| compound | space group | system | functional | result |
|---|---|---|---|---|
| Ca3Cd2Cu2As4 | P-3m1 | on the lattice of Ca3Mg2Cu2As4 | r2SCAN | lowest zone-center optical phonon frequency (negative if imaginary) 50.39 cm-1 |
| delta-WN | P-6m2 | - | HSE06 | DOS near EF (about ±0.4 eV) 0.433 states/eV per atom |
| tetragonal intermetallic Y2La4Pd3Pt3 | I4/mmm | - | r2SCAN | calculated density 9.703 g cm⁻³; mean nearest-neighbor separation 3.081 angstrom; lattice parameter a 5.088 angstrom; c-axis length 21.65 angstrom; mean bond length between the Y site and its 14 nearest neighbours 3.258 angstrom |
| tetragonal ZnMgGeS4 | I-4 | - | PBEsol | static dielectric constant 8.7 |